* La2Ni6ZnGe (C2/m, monoclinic): DFT (r2SCAN) hyperbolic bandwidth 0.00 eV, mean imaginary dielectric constant ε₂ due to interband transitions at wavelengths of 800 to 2500 nm 47
* IrPtZn6 (Fmmm): DFT (r2SCAN) hyperbolic bandwidth 0.00 eV, mean imaginary dielectric constant ε₂ due to interband transitions at wavelengths of 800 to 2500 nm 39
* La8PdAu2 (C2/m, monoclinic): DFT (r2SCAN) hyperbolic bandwidth 0.00 eV, mean imaginary dielectric constant ε₂ due to interband transitions at wavelengths of 800 to 2500 nm 52
* CaPt2Zn9 (I41/amd, tetragonal): DFT (r2SCAN) hyperbolic bandwidth 0.00 eV, mean imaginary dielectric constant ε₂ due to interband transitions at wavelengths of 800 to 2500 nm 57
* YNiIn4 (Cmcm, orthorhombic): DFT (r2SCAN) hyperbolic bandwidth 0.00 eV, mean imaginary dielectric constant ε₂ due to interband transitions at wavelengths of 800 to 2500 nm 44
* ScMgPd2 (P4/mmm, tetragonal): DFT (r2SCAN) hyperbolic bandwidth 0.00 eV, mean imaginary dielectric constant ε₂ due to interband transitions at wavelengths of 800 to 2500 nm 19
* CaIrGa6 (P4/mmm): DFT (r2SCAN) hyperbolic bandwidth 0.00 eV, mean imaginary dielectric constant ε₂ due to interband transitions at wavelengths of 800 to 2500 nm 39
* Sr3CuAu (C2/m): DFT (r2SCAN) hyperbolic bandwidth 0.00 eV, mean imaginary dielectric constant ε₂ due to interband transitions at wavelengths of 800 to 2500 nm 32
* In5Ga2Sn (P-1, triclinic): DFT (r2SCAN) hyperbolic bandwidth 0.00 eV, mean imaginary dielectric constant ε₂ due to interband transitions at wavelengths of 800 to 2500 nm 71
* Ca2Pd3Au (R-3m): DFT (r2SCAN) hyperbolic bandwidth 0.00 eV, mean imaginary dielectric constant ε₂ due to interband transitions at wavelengths of 800 to 2500 nm 33
* Sr2Pd (C2/m, monoclinic): r2SCAN+rVV10 hyperbolic bandwidth 0.00 eV, mean imaginary dielectric constant ε₂ due to interband transitions at wavelengths of 800 to 2500 nm 28
* Mg8IrGa2 (C2/m, monoclinic): DFT (r2SCAN) hyperbolic bandwidth 0.00 eV, mean imaginary dielectric constant ε₂ due to interband transitions at wavelengths of 800 to 2500 nm 36
* Tm3Ir (Pnma, orthorhombic): DFT (r2SCAN) hyperbolic bandwidth 0.00 eV, mean imaginary dielectric constant ε₂ due to interband transitions at wavelengths of 800 to 2500 nm 35
* SrPtAuAl2 (P4/nmm): DFT (r2SCAN) hyperbolic bandwidth 0.00 eV, mean imaginary dielectric constant ε₂ due to interband transitions at wavelengths of 800 to 2500 nm 47
* HfGa3Al2 (Cmmm, orthorhombic): DFT (r2SCAN) hyperbolic bandwidth 0.00 eV, mean imaginary dielectric constant ε₂ due to interband transitions at wavelengths of 800 to 2500 nm 67
* BaAg3Ge (I4mm): DFT (r2SCAN) hyperbolic bandwidth 0.00 eV, mean imaginary dielectric constant ε₂ due to interband transitions at wavelengths of 800 to 2500 nm 25
* Sr2Pd3Ag (P63/mmc, hexagonal): DFT (r2SCAN) hyperbolic bandwidth 0.00 eV, mean imaginary dielectric constant ε₂ due to interband transitions at wavelengths of 800 to 2500 nm 29
* LaRhGeO (P4/nmm, tetragonal): DFT (r2SCAN) hyperbolic bandwidth 0.27 eV, mean imaginary dielectric constant ε₂ due to interband transitions at wavelengths of 800 to 2500 nm 5.9
* La2Cu2Au (C2/m, monoclinic): DFT (r2SCAN) hyperbolic bandwidth 0.00 eV, mean imaginary dielectric constant ε₂ due to interband transitions at wavelengths of 800 to 2500 nm 47
* YAg3In2 (C2/m, monoclinic): DFT (r2SCAN) hyperbolic bandwidth 0.00 eV, mean imaginary dielectric constant ε₂ due to interband transitions at wavelengths of 800 to 2500 nm 45
* CoNi5 (P4/mmm, tetragonal): DFT (r2SCAN) hyperbolic bandwidth 0.00 eV, mean imaginary dielectric constant ε₂ due to interband transitions at wavelengths of 800 to 2500 nm 33
* Zr9Mo4Co (P63/mmc): DFT (r2SCAN) hyperbolic bandwidth 0.00 eV, mean imaginary dielectric constant ε₂ due to interband transitions at wavelengths of 800 to 2500 nm 61
* Ba2RhZn3Ge4 (P-4m2, tetragonal): DFT (r2SCAN) hyperbolic bandwidth 0.00 eV, mean imaginary dielectric constant ε₂ due to interband transitions at wavelengths of 800 to 2500 nm 34
* Sr2Zn3In4Ga (P-4m2, tetragonal): DFT (r2SCAN) hyperbolic bandwidth 0.00 eV, mean imaginary dielectric constant ε₂ due to interband transitions at wavelengths of 800 to 2500 nm 21